When N on O's site in MgO (Fm-3m) (net spin 1 μB at charge 0 and 0 μB at charge -1) is calculated with HSE06, the mass-weighted displacement ΔQ between charge states 0 and -1 is 1.35 amu^½ Å and the largest single-atom relaxation between charge states 0 and -1 is 0.09 Å. When a pair made of a native carbon interstitial and a hydrogen interstitial in 4H-SiC (total spin moment of 0 μB in the +1 charge state and 1 μB in the 0 charge state) is calculated with HSE06, the mass-weighted displacement ΔQ between charge states +1 and 0 is 0.71 amu^½ Å and the largest single-atom relaxation between charge states +1 and 0 is 0.06 Å. When a copper interstitial in corundum (Al2O3) (total spin moment of 2 μB in the +3 charge state and 1 μB in the +2 charge state) is calculated with HISS, the mass-weighted displacement ΔQ between charge states +3 and +2 is 1.34 amu^½ Å and the largest single-atom relaxation between charge states +3 and +2 is 0.16 Å. When a pair made of a germanium substitutional on silicon and a phosphorus substitutional on silicon in beta-Si3N4 (total spin moment of 0 μB in the +1 charge state and 1 μB in the 0 charge state) is calculated with r²SCAN (remark: one charge is never the lowest (negative U)), the mass-weighted displacement ΔQ between charge states +1 and 0 is 2.44 amu^½ Å and the largest single-atom relaxation between charge states +1 and 0 is 0.22 Å.